DFT results

Q: What does CCSD(T)//ωB97X-D3(BJ) give for the electron-induced dipolar dissociation of gaseous RuO₂F₂ into F⁻ and RuO₂F⁺ (remark: not checked against measurements; some of this molecule's thresholds have a large triples correction; a ground state's spin is unsure; spin-contaminated)?
A: The thermochemical threshold Eth(0 K) is 10.75 eV.